{"compound": "Nb5BGe3", "space_group": "P63/mcm", "system": "neutral Ge vacancy, 36-atom cell, from the pure elements", "method": "r2SCAN", "defect formation enthalpy ΔHf [eV]": 2.98}
{"compound": "Al₃Ir", "space_group": "No. 194", "system": "Cd_Ir, Cd doping level: 5.56%", "method": "HISS", "remark": "doubtful: the cells may differ in a second way, such as a distortion that only some of them made, so their differences needn't come from the stated change", "electronic DOS in a window of about ±0.4 eV centered on the Fermi energy [states/eV per atom]": 0.114}